Computed values

| Compound | Space group | Functional | Result |
|---|---|---|---|
| Li3Ga(BO3)2 | P-1, No. 2 | r²SCAN | magnetic moment per atom 0.00 μB per atom |
| sodium osmium oxide (NaOsO3) | R-3c, No. 167 | r²SCAN | V/N 10.9 Å^3/atom |